Simulation summary

## Ti2ON (space group P4/mmm)
r2SCAN results
volume: 9.6 Å³ per atom

## ErFe3Ge2 (space group P6/mmm), (20-21) surface, slab: large
r2SCAN results
E$_{ads}$(H) from r2SCAN: -0.79 eV
E$_{ads}$(N) from r2SCAN: -0.69 eV
r²SCAN adsorption energy difference ΔE_H* − ΔE_N*: -0.09 eV

## ordered Hf$_{0.5}$Zr$_{1.5}$C (space group P-3m1)
r2SCAN results
formation energy: -0.70 eV atom⁻¹

## Pr$_2$Sn$_3$Bi (space group Cmmm)
r2SCAN results
remark: 4f moments left out
net spin moment: 0.00 Bohr magnetons per atom

## Sc$_3$Sb$_2$Se (space group P-3m1)
r2SCAN results
mass density: 5.34 g/cm³
ΔE vs. competing phases: 25 meV/atom
atomisation energy per atom: 4.63 eV atom⁻¹
electronic DOS g(E$_F$): 0.33 per eV per atom

## Cr$_7$RhN$_{16}$ (space group P-6m2)
r2SCAN results
largest local moment: 1.43 μB
magnetization: 0.11 T
magnitude of the spin polarization at the Fermi level: 32 %

## Si2BSb (space group I-42d)
HSE06 results
calculated smallest direct band-gap energy E$_g$,dir: 0.26 eV
calculated E$_{gap}$ with SO coupling: 0.13 eV

## Hf$_4$ZrC$_4$(1-20) (space group P-1)
r2SCAN results
surface formation energy: 1.94 J/m2